First-principles data

Task: estimate the optB88-vdW result for trigonal Mg5 P4 Sr1 in P-3m1, #164.
Answer: hole mass (harmonic mean over directions) 0.310 m_e, shear modulus (Hill average) 34.85 GPa, Young's modulus (Hill average) 87.69 GPa, elastic constant C11 112.6 GPa and elastic constant C12 47.39 GPa

Q: What does r2SCAN give for monoclinic Br2 I4 K2 Na1 Rh1 in C2/m, #12 (remark: doubtful)?
A: The hole mass (harmonic mean over directions) is 1.248 m_e.

Q: What does PBEsol give for tetragonal Mg1 O6 Sc2 Si1 in I4/m, #87 (remark: doubtful)?
A: The hole mass (harmonic mean over directions) is 5.946 m_e.

Q: What does r2SCAN give for monoclinic Al3 As3 Bi1 In1 in Pm, #6?
A: The hole mass (harmonic mean over directions) is 0.175 m_e.

Task: estimate the WC result for trigonal Au1 La1 Mg1 P2 in P3m1, #156.
Answer: hole mass (harmonic mean over directions) 0.282 m_e

Q: What does r²SCAN+D3(BJ) give for triclinic Cl2 Hg3 Sb2 in P-1, #2 (remark: doubtful: the gap is so narrow that the bands may be inverted)?
A: The hole mass (harmonic mean over directions) is 0.175 m_e.

Q: What does rVV10 give for SnSiO4 in P2/c (remark: doubtful)?
A: The hole mass (harmonic mean over directions) is 2.029 m_e.

Q: What does vdW-DF2 give for rhombohedral Cl6 Hg1 K2 Pb1 in R3, #146?
A: The hole mass (harmonic mean over directions) is 1.137 m_e.

Q: What does AK13 give for rhombohedral F6 Hg1 Mg1 Na2 in R3, #146 (remark: doubtful)?
A: The hole mass (harmonic mean over directions) is 5.935 m_e.

Task: estimate the r²SCAN+D3(BJ) result for orthorhombic Be1 Br2 Cl1 Rb1 in Cmc21, #36 (remark: doubtful).
Answer: hole mass (harmonic mean over directions) 1.727 m_e

Task: estimate the PBEsol result for hexagonal Cd2 Mn1 Te3 in P63mc, #186 (remark: not the ground state).
Answer: hole mass (harmonic mean over directions) 0.181 m_e, shear modulus (Hill average) 12.66 GPa, Young's modulus (Hill average) 34.51 GPa, elastic constant C11 60.62 GPa, elastic constant C12 36.04 GPa and elastic constant C13 29.14 GPa

Task: estimate the GLLB-SC result for PbZnSSe in P63mc.
Answer: hole mass (harmonic mean over directions) 0.680 m_e

Task: estimate the vdW-DF-cx result for rhombohedral Cd1 Mg1 Se5 Zn3 in R3m, #160.
Answer: hole mass (harmonic mean over directions) 0.332 m_e

Task: estimate the PBEsol result for rhombohedral As2 Cs5 Cu1 in R-3m, #166.
Answer: hole mass (harmonic mean over directions) 0.710 m_e, shear modulus (Hill average) 6.39 GPa, Young's modulus (Hill average) 17.01 GPa, elastic constant C11 30.67 GPa, elastic constant C12 13.96 GPa and elastic constant C13 4.99 GPa

Q: What does r²SCAN+D3(BJ)-ATM give for rhombohedral O4 Sc2 Zn1 in R3m, #160?
A: The hole mass (harmonic mean over directions) is 1.120 m_e.

Q: What does PBEsol give for monoclinic N3 Sc1 W1 in P21/m, #11 (remark: doubtful)?
A: The hole mass (harmonic mean over directions) is 2.131 m_e.

Q: What does r²SCAN+rVV10 give for cubic Lu1 Ni4 Sb4 Y3 in P-43m, #215?
A: The hole mass (harmonic mean over directions) is 0.226 m_e and the energy of mixing from YNiSb and LuNiSb in the F-43m structure is 2.541 meV/atom.

Task: estimate the HSE06 result for Cd3InGa2Sb3S3 in Cm.
Answer: hole mass (harmonic mean over directions) 0.143 m_e and energy of mixing from CdGaSbS and CdInSbS in the R3m structure -0.745 meV/atom

Task: estimate the PBEsol result for ZnCd3Te4 in R3m.
Answer: hole mass (harmonic mean over directions) 0.148 m_e, shear modulus (Hill average) 15.64 GPa, Young's modulus (Hill average) 41.82 GPa, elastic constant C11 66.31 GPa and elastic constant C12 31.47 GPa

Task: estimate the r2SCAN result for Sr2As2O2Te2Se in C2/m.
Answer: hole mass (harmonic mean over directions) 0.258 m_e and highest zone-centre vibration of the computed cell 663.5 cm⁻¹

Task: estimate the PBEsol+U result for tetragonal Br1 Cl5 Mn1 Rb2 in I4mm, #107 (remark: doubtful).
Answer: hole mass (harmonic mean over directions) 1.266 m_e

Task: estimate the PBEsol result for monoclinic O6 Sr2 Ti1 Zr1 in C2/m, #12 (remark: doubtful).
Answer: hole mass (harmonic mean over directions) 2.086 m_e

Task: estimate the LDA (VWN) result for trigonal palladium dioxide in P-3m1, #164.
Answer: hole mass (harmonic mean over directions) 3.354 m_e

Q: What does SCAN give for Cs2K2OI2 in I4/mmm?
A: The hole mass (harmonic mean over directions) is 3.046 m_e.

Q: What does PBEsol give for Cs2TeBr4I2 in I4/mmm?
A: The hole mass (harmonic mean over directions) is 1.087 m_e, the shear modulus (Hill average) is 5.95 GPa, the Young's modulus (Hill average) is 15.19 GPa, the Poisson's ratio (Hill average) is 0.277 and the longitudinal speed of sound in a polycrystal is 2.039 km/s.

Q: What does r²SCAN+D3(BJ)-ATM give for Mg4Zn2Te3S3 in P1?
A: The hole mass (harmonic mean over directions) is 0.611 m_e.

Task: estimate the mBJ result for NaKHgTe in F-43m.
Answer: hole mass (harmonic mean over directions) 0.522 m_e

Task: estimate the r²SCAN+rVV10 result for CdMgZn3S2Te3 in Cm (remark: doubtful).
Answer: hole mass (harmonic mean over directions) 0.299 m_e

Q: What does PBEsol give for LiTlS in P3m1?
A: The hole mass (harmonic mean over directions) is 0.385 m_e, the shear modulus (Hill average) is 7.52 GPa, the Young's modulus (Hill average) is 19.72 GPa, the elastic constant C11 is 42.66 GPa and the elastic constant C12 is 17.28 GPa.

Q: What does SCAN+rVV10 give for orthorhombic In1 Li1 O6 Si2 in C222, #21 (remark: doubtful)?
A: The hole mass (harmonic mean over directions) is 2.402 m_e.

Q: What does LDA give for rhombohedral Hf1 Lu2 Mg1 O6 in R3, #146 (remark: doubtful)?
A: The hole mass (harmonic mean over directions) is 1.302 m_e.

Task: estimate the TASK result for InAl4As3Sb2 in Imm2.
Answer: hole mass (harmonic mean over directions) 0.255 m_e